Simulation summary

Formula, Space group, Case, Functional, Remark, Result
α-Ga2O3, R-3c, Ca on Ga's site, r2SCAN with HSE06 band edges + a polaron self-interaction correction, this method missed its lab check on levels, zero-phonon line for electron capture in charge state 0 3.39 eV; relaxation energy for electron capture in charge state 0 1.25 eV; mean phonon energy of the q → q − 1 electron-capture transition with q = 0 67 meV; Huang–Rhys factor (lower bound) for electron capture in the 0 charge state 18.6; classical ΔEb for nonradiative electron capture at charge 0 0.91 eV; emission linewidth at room temperature for electron capture by the 0 charge state 0.74 eV
monoclinic YAl₃N₄, Cm, "Pd at the Al position, chemically ordered alloy, 2a site, 4 N neighbors, mean bond length 1.95 Å", r2SCAN with HSE06 band edges, -, "ZPL (h⁺ capture at q = -1) 1.93 eV; relaxation energy E_rel (hole capture, initial charge -1) 0.53 eV; ⟨ħω⟩ (h⁺ capture, initial q = -1) 57 meV; lower bound to the Huang-Rhys S factor for hole capture at a centre in charge state -1 9.3; classical nonradiative hole-trapping barrier (defect charge -1 before capture) 0.92 eV; emission linewidth at room temperature for hole capture by the -1 charge state 0.46 eV"
cubic BAs, F-43m, "vanadium (V, which isn't a vacancy) on B's site", r2SCAN with HSE06 band edges, this method missed its lab check on levels, "ZPL (h⁺ capture at q = -1) 1.08 eV; relaxation energy E_rel (hole capture, initial charge -1) 0.10 eV; ⟨ħω⟩ (h⁺ capture, initial q = -1) 56 meV; lower bound to the Huang-Rhys S factor for hole capture at a centre in charge state -1 1.7; classical nonradiative hole-trapping barrier (defect charge -1 before capture) 2.48 eV; emission linewidth at room temperature for hole capture by the -1 charge state 0.19 eV"
wurtzite beryllia, -, Pt at the Be position, DD-RSH-CAM, -, "ZPL (h⁺ capture at q = -1) 5.98 eV; relaxation energy E_rel (hole capture, initial charge -1) 1.10 eV; ⟨ħω⟩ (h⁺ capture, initial q = -1) 107 meV; lower bound to the Huang-Rhys S factor for hole capture at a centre in charge state -1 10.3; classical nonradiative hole-trapping barrier (defect charge -1 before capture) 5.42 eV; peak emission energy Eem for hole capture at charge -1 (if radiative) 4.88 eV"
magnesium aluminum oxide spinel, Fd-3m, Ir at the Mg position, r2SCAN with HSE06 band edges, -, zero-phonon line for electron capture in charge state +1 4.05 eV; relaxation energy for electron capture in charge state +1 1.22 eV; mean phonon energy of the q → q − 1 electron-capture transition with q = +1 79 meV; Huang–Rhys factor (lower bound) for electron capture in the +1 charge state 15.5; classical ΔEb for nonradiative electron capture at charge +1 1.64 eV; emission linewidth at room temperature for electron capture by the +1 charge state 0.76 eV
tetragonal barium titanium oxide, -, Ir at the Ba position, r2SCAN with HSE06 band edges, the perfect host is probably unstable at 0 K; a charge may not be stable, zero-phonon line for electron capture in charge state +2 1.94 eV; relaxation energy for electron capture in charge state +2 0.78 eV; mean phonon energy of the q → q − 1 electron-capture transition with q = +2 65 meV; Huang–Rhys factor (lower bound) for electron capture in the +2 charge state 12.0; classical ΔEb for nonradiative electron capture at charge +2 0.43 eV; emission linewidth at room temperature for electron capture by the +2 charge state 0.57 eV
luzonite Ga₀.₇₅Al₀.₂₅As, -, "C at the Al position, atomically ordered alloy", hybrid DFT (HSE06), a charge may not be stable; this method missed its lab check on levels, "ZPL (h⁺ capture at q = 0) 1.31 eV; relaxation energy E_rel (hole capture, initial charge 0) 0.17 eV; ⟨ħω⟩ (h⁺ capture, initial q = 0) 26 meV; lower bound to the Huang-Rhys S factor for hole capture at a centre in charge state 0 6.4; classical nonradiative hole-trapping barrier (defect charge 0 before capture) 1.93 eV; peak emission energy Eem for hole capture at charge 0 (if radiative) 1.14 eV"
ZnTe (zinc telluride), -, Pt at the Zn position, r2SCAN+rVV10 with HSE06 band edges, -, zero-phonon line for electron capture in charge state 0 1.27 eV; relaxation energy for electron capture in charge state 0 0.19 eV; mean phonon energy of the q → q − 1 electron-capture transition with q = 0 16 meV; Huang–Rhys factor (lower bound) for electron capture in the 0 charge state 11.6; classical ΔEb for nonradiative electron capture at charge 0 1.55 eV; emission linewidth at room temperature for electron capture by the 0 charge state 0.24 eV
ZnO (zinc(II) oxide), -, Pt interstitial, r2SCAN with HSE06 band edges, a lower state may be missing, ZPL (h⁺ capture at q = 0) 1.53 eV
zinc-blende ZnS, -, Ti interstitial, r2SCAN with HSE06 band edges, a lower state may be missing, "ZPL (h⁺ capture at q = +1) 1.78 eV; relaxation energy E_rel (hole capture, initial charge +1) 0.31 eV; ⟨ħω⟩ (h⁺ capture, initial q = +1) 35 meV; lower bound to the Huang-Rhys S factor for hole capture at a centre in charge state +1 8.9; classical nonradiative hole-trapping barrier (defect charge +1 before capture) 1.74 eV; emission linewidth at room temperature for hole capture by the +1 charge state 0.32 eV"
ordered Hf₀.₅Zr₀.₅O₂, P2₁, "Be at the Zr position, atomically ordered alloy", r2SCAN with HSE06 band edges + a polaron self-interaction correction, a charge may not be stable, zero-phonon line for electron capture in charge state -1 4.52 eV; relaxation energy for electron capture in charge state -1 1.17 eV; mean phonon energy of the q → q − 1 electron-capture transition with q = -1 58 meV; Huang–Rhys factor (lower bound) for electron capture in the -1 charge state 20.2; classical ΔEb for nonradiative electron capture at charge -1 2.41 eV; emission linewidth at room temperature for electron capture by the -1 charge state 0.68 eV
rhombohedral lanthanum aluminum oxide, R-3c, Rh at the La position, hybrid DFT (HSE06), -, zero-phonon line for electron capture in charge state 0 2.91 eV; relaxation energy for electron capture in charge state 0 1.39 eV; mean phonon energy of the q → q − 1 electron-capture transition with q = 0 81 meV; Huang–Rhys factor (lower bound) for electron capture in the 0 charge state 17.2; classical ΔEb for nonradiative electron capture at charge 0 0.42 eV; emission peak energy for radiative electron capture in charge state 0 1.52 eV
tetragonal lead titanium oxide, -, Pd at the Pb position, r2SCAN with HSE06 band edges, -, "ZPL (h⁺ capture at q = -2) 2.20 eV; relaxation energy E_rel (hole capture, initial charge -2) 1.26 eV; emission linewidth at room temperature for hole capture by the -2 charge state 0.65 eV"
MgZnO2, Pmc21, "Na on Zn's site, an ordered alloy", hybrid DFT (HSE06), not checked against measurements, zero-phonon line for electron capture in charge state 0 3.25 eV; relaxation energy for electron capture in charge state 0 0.94 eV; mean phonon energy of the q → q − 1 electron-capture transition with q = 0 55 meV; Huang–Rhys factor (lower bound) for electron capture in the 0 charge state 17.1; classical ΔEb for nonradiative electron capture at charge 0 1.43 eV; emission peak energy for radiative electron capture in charge state 0 2.32 eV
cubic ordered Ga₀.₇₅Al₀.₂₅P, P-43m, "Hf at the Ga position, atomically ordered alloy", hybrid DFT (HSE06), this method missed its lab check on levels, "ZPL (h⁺ capture at q = 0) 1.61 eV; relaxation energy E_rel (hole capture, initial charge 0) 0.09 eV; peak emission energy Eem for hole capture at charge 0 (if radiative) 1.52 eV; emission linewidth at room temperature for hole capture by the 0 charge state 0.16 eV"
tetragonal ordered AlSb₀.₅As₀.₅, P-4m2, "Ti at the Al position, atomically ordered alloy", DD-RSH-CAM, this method missed its lab check on levels, "ZPL (h⁺ capture at q = -1) 1.09 eV; relaxation energy E_rel (hole capture, initial charge -1) 0.14 eV; ⟨ħω⟩ (h⁺ capture, initial q = -1) 31 meV; lower bound to the Huang-Rhys S factor for hole capture at a centre in charge state -1 4.6; classical nonradiative hole-trapping barrier (defect charge -1 before capture) 1.57 eV; peak emission energy Eem for hole capture at charge -1 (if radiative) 0.94 eV"